Computed values

crystal & case & theory & remark & result \\
\hline
Si(100)-(2×1):H with one H per dimer atom & reaction Si-H* + MoCp2H2 → Si-MoH(C5H5)2* + H2 (MoCp2H2 = bis(cyclopentadienyl)dihydridomolybdenum), supercell area of 1.18 nm² & r2SCAN+rVV10 & - & H-H distance at the transition state (a bond that the reaction forms) 1.33 Å; Mo-Si distance at the transition state (a bond that the reaction forms) 2.73 Å; Si-H distance at the transition state (a bond that the reaction breaks) 1.74 Å; Mo-H distance at the transition state (a bond that the reaction breaks) 1.82 Å; lower bound on the transition state's imaginary frequency 499 cm-1 \\
otherwise uncovered silicon (001) surface with 2×1 periodicity & reaction H* + H* → H2(g) (recombinative desorption) at neighbouring atoms of two dimers in one row (Si-H and Sn-H), surface supercell of 2.36 nm² & r2SCAN+rVV10 & - & H-H distance at the transition state (a bond that the reaction forms) 0.98 Å; Si-H distance at the transition state (a bond that the reaction breaks) 1.82 Å; Sn-H distance at the transition state (a bond that the reaction breaks) 2.06 Å; lower bound on the transition state's imaginary frequency 554 cm-1 \\
otherwise clean GaN(11-20) & reaction NH3(g) + H* → NH2* + H2(g) (exchange with a surface group; the molecule's H atom bonds to the surface group's H atom, and the rest of the molecule stays on the surface) at a surface Ga atom, 1.14 nm² cell & r2SCAN+rVV10 & the saddle covers only a later part of the step & H-H distance at the transition state (a bond that the reaction forms) 0.79 Å; N-H distance at the transition state (a bond that the reaction breaks) 2.02 Å; Ga-H distance at the transition state (a bond that the reaction breaks) 3.59 Å; lower bound on the transition state's imaginary frequency 139 cm-1 \\
Ge(100)-(2×1):H with one H per dimer atom & reaction Ge-H* + SiH4 → Ge-SiH3* + H2, supercell area of 1.28 nm² & r2SCAN+rVV10 & other bonds change too & H-H distance at the transition state (a bond that the reaction forms) 0.83 Å; Si-Ge distance at the transition state (a bond that the reaction forms) 3.78 Å; Ge-H distance at the transition state (a bond that the reaction breaks) 2.19 Å; Si-H distance at the transition state (a bond that the reaction breaks) 1.93 Å; lower bound on the transition state's imaginary frequency 398 cm-1; zero-point correction to the transition-state energy (relative to the separated reactants) 0.02 eV \\